First-principles data

crystal; space group; system; theory; remark; result
Ti₄AuC₂As; P6̄m2; neutral C vacancy (V_{C}), supercell size: 32 atoms; OFR2; -; density of states within about 0.4 eV of the Fermi level 0.671 states/eV per atom
Co2NiCuAl4; Amm2; Ga substituting for Al (site 1 of 2), 1 in 16; GAM; -; density of states within about 0.4 eV of the Fermi level 0.553 states/eV per atom
SrZn₂AlSi; C2; -; DFT (PBEsol); -; density of states within about 0.4 eV of the Fermi level 0.233 states/eV per atom
Si3CGe2; Cm; neutral Si vacancy (site 2 of 3), 36-atom cell; hybrid DFT (HSE06); -; density of states within about 0.4 eV of the Fermi level 0.064 states/eV per atom
Pt3Cu2In; Cmmm; -; hybrid DFT (HSE06); -; density of states within about 0.4 eV of the Fermi level 0.267 states/eV per atom
Ag2Al; P-62m; neutral Ag-on-Al antisite (site 1 of 2), 27-atom cell; DFT (PBEsol); doubtful; density of states within about 0.4 eV of the Fermi level 0.201 states/eV per atom
V₅MnSi₂; P4̄m2; neutral vanadium vacancy (Vac_{V}) (site 2 of 2), supercell size: 32 atoms; HSEsol; doubtful: the average over energy may be far from the value at the Fermi level itself, and can even change the other way; density of states within about 0.4 eV of the Fermi level 0.445 states/eV per atom
Sc₅SbTe₄; I4/m; S atom occupying a Te lattice site (S_{Te}), substituted fraction x = 1/12; DFT (LDA); -; density of states within about 0.4 eV of the Fermi level 0.655 states/eV per atom
CoNi₄Si₁₀; C2/m; -; DFT (LDA); -; density of states within about 0.4 eV of the Fermi level 0.237 states/eV per atom
L12 zirconium trialuminide; Pm3̄m; neutral Zr vacancy (V_{Zr}), supercell size: 32 atoms; DFT (PBEsol); -; density of states within about 0.4 eV of the Fermi level 0.343 states/eV per atom
FeMnAl₂; P4/mmm; neutral Al antisite on the Mn site (Al_{Mn}), supercell size: 32 atoms; DFT (r2SCAN); doubtful; "density of states within about 0.4 eV of the Fermi level 0.515 states/eV per atom; spin polarisation near the Fermi level -31.12 %; net spin moment of the cell 27.33 μB; largest spin moment on one atom 3.328 μB"
Ga₂Al; P4/mmm; neutral Ga vacancy (V_{Ga}), supercell size: 54 atoms; DFT (PBEsol); -; density of states within about 0.4 eV of the Fermi level 0.406 states/eV per atom
CaAu2GaAl; P4/nmm; -; r2SCAN+D3(BJ); -; density of states within about 0.4 eV of the Fermi level 0.386 states/eV per atom
LaB₂C; R3̄m; -; DFT (LDA); -; density of states within about 0.4 eV of the Fermi level 0.303 states/eV per atom
Y₈GaTe₄S₃; R3̄m; neutral N interstitial defect (Nᵢ), supercell size: 32 atoms; OFR2; -; density of states within about 0.4 eV of the Fermi level 0.380 states/eV per atom
Sc₄IrBi₂; C2/c; Pt atom occupying an Ir lattice site (Pt_{Ir}), substituted fraction x = 1/4; hybrid DFT (HSE06); -; density of states within about 0.4 eV of the Fermi level 0.500 states/eV per atom